Calculated properties

Within r²SCAN, tetragonal (P42/nmc) Hf0.5Zr0.5O2 with Lu on 12.5% of the cation sites and Ta on 12.5% of the cation sites (stress-free, one quasi-random Hf12Zr12Lu4Ta4O64 cell) (remark: not checked against measurements) is found to have a calculated band gap (counting any defect levels) of 4.19 eV.
cation-deficient rocksalt Zn₀.₆₇Mg₀.₃₃O with 2.08% Ge and 2.08% compensating vacancies on the cation sublattice (fully relaxed, single Zn₃₀Mg₁₆GeO₄₈ SQS) was studied in r²SCAN (remark: the same calculation in HSE06 missed its lab check), where its calculated band gap (counting any defect levels) equals 2.28 eV.
Within HSE06 on r2SCAN+rVV10 geometries, wurtzite ZnO with Mg on 50% of the cation sites ((0001) film at -1% biaxial strain, one quasi-random Zn24Mg24O48 cell, lowest unconstrained path found for polarization reversal in 48 formula units) is found to have a calculated band gap (at the transition state) of 3.70 eV.
Within HSE06 on r2SCAN+rVV10 geometries, Al:ZrO₂ in the antipolar Pbca phase, 6.25 cation% Al, with compensating V_O on 1.56% of O sites (on a (001) polar-phase template at 0% epitaxial strain, in its own energetically favored orientation, one Zr₃₀Al₂O₆₃ quasirandom configuration) (remark: not checked against measurements) is found to have a calculated band gap (counting any defect levels) of 5.27 eV.
Within HSE, the monoclinic P21/c phase of Hf₀.₇₅Zr₀.₂₅O₂ with 1.56% uncompensated vacancies on the O sublattice (fully relaxed, single Hf₂₄Zr₈O₆₃ SQS) (remark: not checked against measurements) is found to have a calculated band gap (counting any defect levels) of 2.43 eV.
Within HSE06 on r2SCAN+rVV10 geometries, In-doped wurtzite GaN with In on 16.7% of cation sites ((0001) film, +2% epitaxial strain, one Ga₄₀In₈N₄₈ SQS supercell) (remark: this method missed its lab check) is found to have a calculated band gap (counting any defect levels) of 2.44 eV.
Within HSE06 on r2SCAN+rVV10 geometries, t-ZrO₂:Ba (P42/nmc) with 3.12% Ba on the cation sublattice and 1.56% charge-compensating V_O on the O sublattice (on a (001) polar-phase template at -2% epitaxial strain, in its own energetically favored orientation, one Zr₃₁BaO₆₃ quasirandom configuration) (remark: not checked against measurements) is found to have a calculated band gap (counting any defect levels) of 5.52 eV.
Within GGA-PBEsol, a (110)-stacked superlattice of perovskite-structured SrTiO₃ and LaAlO₃ (1 and 1 cation planes in turn, stress-free, space group Pmma) (remark: not checked against measurements; its symmetry isn't settled) is found to have a calculated band gap of 2.66 eV.
Within HSE06 on r2SCAN+rVV10 geometries, monolayer GeS (SnS type) (subjected to -2% biaxial strain, after structural optimization of a polar input geometry) (remark: not checked against measurements) is found to have a calculated band gap of 2.24 eV.
Within HSE06 on r2SCAN+rVV10 geometries, Y-doped polar orthorhombic ZrO₂ (Pca2₁) with Y on 18.8% of cation sites and charge-compensating vacancies on 4.69% of O sites (fully relaxed, single Zr₂₆Y₆O₆₁ SQS) (remark: not checked against measurements; the polar phase is strongly distorted; a more distorted form of the stress-free polar phase is lower) is found to have a calculated band gap (counting any defect levels) of 5.03 eV.
antipolar orthorhombic (Pbca) Hf0.5Zr0.5O2 with Ge on 6.25% of the cation sites (clamped to the polar phase's (111) plane at -1% biaxial strain, in its own lowest orientation, one quasi-random Hf15Zr15Ge2O64 cell) was studied in HSE06 on r2SCAN+rVV10 geometries (remark: not checked against measurements), where its calculated band gap (counting any defect levels) equals 5.16 eV.
a 5-layer stack of WSe2 in AbA BcB CbC BcB CaC stacking (sites lettered from the bottom, anions in capitals) was studied in HSE06 on r2SCAN+rVV10 geometries (remark: not checked against measurements), where its calculated band gap equals 1.62 eV.
Within HSE06 on r2SCAN+rVV10 geometries, HfO₂ with the antipolar Pbca structure (epitaxially strained to the (001) plane of the polar phase at +1% biaxial strain, in its own lowest-energy orientation) (remark: not checked against measurements) is found to have a calculated band gap of 6.03 eV.
Within DFT-LDA, Ga-doped wurtzite Al₀.₇₅Sc₀.₂₅N with Ga on 16.7% of cation sites ((0001) film, +2% epitaxial strain, one Al₂₈Sc₁₂Ga₈N₄₈ SQS supercell) (remark: the same calculation in HSE06 missed its lab check) is found to have a calculated band gap (counting any defect levels) of 3.01 eV.
Within HSE06 on r2SCAN+rVV10 geometries, B3-type Al₀.₈₃Sc₀.₁₇N with Gd at 2.08% cation-site occupancy (fully relaxed, single Al₃₉Sc₈GdN₄₈ SQS) (remark: this method missed its lab check; 4f levels left out) is found to have a calculated band gap (counting any defect levels) of 4.02 eV.
tetragonal (P42/nmc) ZrO2 with Ce on 6.25% of the cation sites (clamped to the polar phase's (001) plane at -1% biaxial strain, in its own lowest orientation, one quasi-random Zr30Ce2O64 cell) was studied in GGA-PBEsol (remark: not checked against measurements), where its calculated band gap (counting any defect levels) equals 2.50 eV.
Within HSE06 on r2SCAN+rVV10 geometries, wurtzite AlN with Gd on 16.7% of the cation sites ((0001) film at +2% biaxial strain, one quasi-random Al40Gd8N48 cell, uniform polarization reversal through the layered hexagonal structure) (remark: 4f levels left out) is found to have a calculated band gap (at the transition state) of 2.94 eV.
Within r²SCAN, tetragonal (P42/nmc) Hf0.5Zr0.5O2 with Sc on 6.25% of the cation sites and compensating vacancies on 1.56% of the O sites (clamped to the polar phase's (111) plane at +1% biaxial strain, in its own lowest orientation, one quasi-random Hf15Zr15Sc2O63 cell) (remark: not checked against measurements) is found to have a calculated band gap (counting any defect levels) of 4.46 eV.
Within HSE06 on r2SCAN+rVV10 geometries, Ge-doped o-ZrO₂ (Pca2₁) at 6.25% of the cation sites, with the dopants layered in successive adjacent cation planes perpendicular to b (unclamped Zr₃₀Ge₂O₆₄ supercell, homogeneous polarization inversion that interconverts the polar and nonpolar layers) is found to have a calculated band gap (at the transition state) of 5.67 eV.
Within HSE06 on r2SCAN+rVV10 geometries, Be-doped wurtzite ZnO with Be on 4.17% of cation sites (unstressed, one Zn₄₆Be₂O₄₈ SQS, +P to −P along the lowest unconstrained path located, 48 f.u. switched) is found to have a calculated band gap (at the transition state) of 2.69 eV.
polar Pca2₁ HfO₂ with cation-site fractions of 12.5% In and 12.5% Nb (fully relaxed, single Hf₂₄In₄Nb₄O₆₄ SQS) was studied in DFT-LDA (remark: not checked against measurements), where its calculated band gap (counting any defect levels) equals 3.07 eV.
Within HSE06 on r2SCAN+rVV10 geometries, the antipolar Pbca polymorph of Hf₀.₅Zr₀.₅O₂ containing 12.5% niobium in its cation sublattice and 6.25% nitrogen in its anion sublattice (fully relaxed, single Hf₁₄Zr₁₄Nb₄O₆₀N₄ SQS) (remark: not checked against measurements) is found to have a calculated band gap (counting any defect levels) of 3.71 eV.
the antipolar Pbca phase of HfO₂ with 12.5% of the cations replaced by Y, another 6.25% by Si and 3.12% of the O atoms removed for charge compensation (fully relaxed, single Hf₂₆Y₄Si₂O₆₂ SQS) was studied in r²SCAN (remark: not checked against measurements), where its calculated band gap (counting any defect levels) equals 4.51 eV.
ZrO₂:Gd (6.25 cat%) in the monoclinic P21/c phase with compensating V_O on 1.56% of sites (on a (111) polar-phase template at +2% epitaxial strain, in its own energetically favored orientation, one Zr₃₀Gd₂O₆₃ quasirandom configuration) was studied in HSE06 on r2SCAN+rVV10 geometries (remark: not checked against measurements; 4f levels left out), where its calculated band gap (counting any defect levels) equals 5.16 eV.